Simulation summary

Q: What does r2SCAN meta-GGA give for Au2HgSiS2Se2 (space group No. 5)?
A: The ⟨d⟩ from the Au site to its 4 NNs is 2.724 Å.